Calculated properties

Calculations on Ge1 S4 Sn3 (space group Pm, no. 6) with r2SCAN yield a hole mass (harmonic mean over directions) of 0.417 m_e.

Calculations on Heusler TiCo2Ga ((001) plane strained biaxially by +4.5%) with LDA (remark: doubtful) yield an energy relative to the unstrained cell of 30.88 meV/atom and a mean in-plane stress, positive in tension of 11.65 GPa.

Calculations on the radium nickel bromide RaNiBr6 (space group R-3m, no. 166) with HSE06 (remark: without LO-TO splitting) yield a highest zone-center phonon of 284 cm-1.

Calculations on Pb5 S2 Se3 (space group I4/mmm, no. 139) with mBEEF yield a formation energy of -0.54 eV/atom.

Calculations on As1 C2 Sb1 Zr4 (space group P-6m2, no. 187) with SG4 (remark: doubtful: the average over energy may be far from the value at the Fermi level itself, and can even change the other way) yield a density of states within about 0.2 eV of the Fermi level of 0.467 states/eV per atom.

Calculations on the platinum aluminum germanide Pt4Al3Ge (space group Pm, no. 6) with r2SCAN yield a volume of 15.9 Å³/atom.

Calculations on Al3 P2 Sb1 (space group P-4m2, no. 115) with PET-MAD-S 1.6+D3(BJ) (machine-learned potential) yield a lowest optical phonon at the zone centre (negative if imaginary) of 52.94 cm⁻¹.

Calculations on Mg1 N1 O1 Sc1 (space group Pmma, no. 51) with r²SCAN+D3(BJ)-ATM yield a lowest optical phonon at the zone centre (negative if imaginary) of 131.0 cm⁻¹, a mean electronic relative permittivity of 4.597 and a long-wavelength refractive index (mean over directions) of 2.144.

Calculations on the calcium tin oxide Ca2SnO4 (space group Pbam, no. 55) ((001) plane strained biaxially by +3%) with HSE06 (remark: without LO-TO splitting) yield a highest zone-center phonon of 604 cm-1.

With HSE06, we obtain for the magnesium gallium hafnium oxide MgGa2HfO6 (space group R3, no. 146) (remark: without LO-TO splitting) a highest zone-center phonon of 696 cm-1.

With PBEsol, we obtain for MoCo4 intermetallic (space group I4/m, no. 87) a formation energy of 0.03 eV/atom.

With SevenNet-0 (machine-learned potential), we obtain for the lead aluminum tantalum oxide Pb2AlTaO6 (space group Fm-3m, no. 225) a shear modulus (Hill average) of 81.31 GPa, a Young's modulus (Hill average) of 211.2 GPa, an elastic constant C11 of 258.4 GPa, an elastic constant C12 of 133.4 GPa, an elastic constant C44 of 96.99 GPa and a Poisson's ratio (Hill average) of 0.299.

With HSE06, we obtain for NiAg2Sn2 intermetallic (space group P-6m2, no. 187) a volume of 19.1 Å³/atom.

With PBEsol, we obtain for Mg4 Se1 Te3 (space group R3m, no. 160) (at the lattice parameters of Mg4STe3) a static dielectric constant of 7.7.

Calculations on SrYAu2Zn2 intermetallic (space group C2/m, no. 12) with PBEsol yield a lattice constant a of 7.806 Å, a lattice constant b of 4.522 Å, a lattice constant c of 7.548 Å, a density of 8.741 g/cm³, a mean distance to the nearest neighbour of 2.809 Å and a mean distance from Sr to its 14 nearest neighbours of 3.454 Å.

With MACE-MPA-0+D3(BJ) (machine-learned potential), we obtain for the beryllium cadmium oxide BeCd2O3 (space group Imm2, no. 44) a bulk modulus of 124 GPa.